Compound, Symmetry, System, Method, Remark, Result
Nb2MoO8, P1, -, r²SCAN, signs depend on the cell's orientation, d11 6.1 pC/N; d12 -2.5 pC/N; d13 -2.4 pC/N; d14 -0.5 pC/N; d15 0.2 pC/N; d16 0.8 pC/N
Li4P4O8N4H4·4H2O, P-1, electron transport, HSE06+SOC, -, "S (300 K, doping 1e+18 cm⁻³) -426 μV/K; S (300 K, doping 1e+19 cm⁻³) -234 μV/K; S (300 K, doping 1e+20 cm⁻³) -79 μV/K"
Rb2TeSe4, C2/m, holes, HSE06+SOC, -, peak thermoelectric power factor per relaxation time at 300 K 21 ×10¹⁰ W/(m K² s); peak thermoelectric power factor per relaxation time at 600 K 39 ×10¹⁰ W/(m K² s); peak thermoelectric power factor per relaxation time at 900 K 45 ×10¹⁰ W/(m K² s)
FeRuTe4, P2/m, -, r²SCAN, -, phonon free energy at 50 K 31 meV/atom; phonon free energy at 100 K 28 meV/atom; phonon free energy at 200 K 10 meV/atom; phonon free energy at 298 K -18 meV/atom; phonon free energy at 600 K -149 meV/atom; phonon free energy at 1000 K -381 meV/atom
SrZrTeO6, P312, at 600 K, r²SCAN, -, "κ_L,a 3.0 W m⁻¹ K⁻¹; lattice thermal conductivity along the b axis 3.0 W m⁻¹ K⁻¹; κ_L along c 1.8 W m⁻¹ K⁻¹"
Ba2CdAs2, Cmc2_1, electron transport, r2SCAN+SOC, "The undoped crystal's own electrons and holes change the coefficient by 10 μV/K or more up to 10¹⁸ per cm³ at 900 K, and the second set's often at heavier doping and lower temperature too. Those values hang on the gap, and on giving electrons and holes the same relaxation time. r2SCAN usually makes a gap too narrow. HSE06 gives these bands a gap of 1.03 eV", peak thermoelectric power factor per relaxation time at 300 K 1.8 ×10¹⁰ W/(m K² s); peak thermoelectric power factor per relaxation time at 600 K 6.3 ×10¹⁰ W/(m K² s); peak thermoelectric power factor per relaxation time at 900 K 13 ×10¹⁰ W/(m K² s)
TiGeO4, P2_1/c, -, r²SCAN, -, Ti-projected ⟨ω_ph⟩ 285 cm^-1; Ge-projected ⟨ω_ph⟩ 262 cm^-1; O-projected ⟨ω_ph⟩ 481 cm^-1
BiNi2InO6, R3, at 300 K, r2SCAN+U, -, cubic force at classical thermal amplitudes (% of harmonic) 15; % of heat-carrying phonon scattering from 4ph processes 3; wave-like tunneling share of κ_L in percent 2
Pb2Se5, P1, -, r2SCAN+rVV10 and r2SCAN, -, average electronic dielectric constant 14.32
Ba3ZnRu2O9, P63/mmc, -, r²SCAN, -, averaged Ba self-IFC 90 N/m; averaged Zn self-IFC 115 N/m; averaged Ru self-IFC 558 N/m; averaged O self-IFC 169 N/m
YRh4Si2, Pnma, -, GGA-PBEsol, -, electron–phonon mass-enhancement parameter λ 0.27; proportion of the total e-ph coupling strength λ carried by the three lowest-lying branches 13 %; SC transition temperature (Tc) 0.00 K; superconducting critical temperature T_c (anisotropic calculation) 0.00 K; electronic specific heat coefficient γ including electron-phonon enhancement 7.9 mJ/(K² mol of formula units); electronic density of states N(E_F) for both spin directions 0.38 per eV per atom
Ag5ScF8, C2, -, r²SCAN, -, "n (E ∥ b) 1.758; refractive index n for polarisation along θ = 1° from z, φ = 0° from x 1.767; n (E ∥ a) 1.826"
Ba2ScGaSe5, Cmc21, at 300 K, r2SCAN+rVV10, -, κ_ph 1.9 W m⁻¹ K⁻¹; lattice contribution to thermal conductivity in the isotopically pure limit 2.0 W m⁻¹ K⁻¹; lattice thermal conductivity κ_L for 100 nm grains 1.4 W m⁻¹ K⁻¹; thermal diffusivity α (lattice only) 1.4 mm²/s; isochoric volumetric heat capacity 1.42 MJ/(m³ K); heat-capacity-weighted anharmonic phonon linewidth as a percentage of frequency 1.6
Ba2MgBiSb, Cmc21, holes, r2SCAN+SOC, "The undoped crystal's own electrons and holes change the coefficient by 10 μV/K or more up to 10¹⁸ per cm³ at 900 K, and the second set's often at heavier doping and lower temperature too. Those values hang on the gap, and on giving electrons and holes the same relaxation time. r2SCAN usually makes a gap too narrow. HSE06 gives these bands a gap of 0.82 eV", "S (600 K, doping 1e+18 cm⁻³) 535 μV/K; S (600 K, doping 1e+19 cm⁻³) 342 μV/K; S (600 K, doping 1e+20 cm⁻³) 167 μV/K; S (600 K, doping 1e+21 cm⁻³) 45 μV/K"
Sc2V3O8, P-1, -, PBEsol+U, without LO-TO splitting, ω_max(Γ) 698 cm^-1
Sr3GeO, Imma, electrons, HSE06+SOC, -, "S (300 K, doping 1e+18 cm⁻³) -369 μV/K; S (300 K, doping 1e+19 cm⁻³) -187 μV/K; S (300 K, doping 1e+20 cm⁻³) -63 μV/K"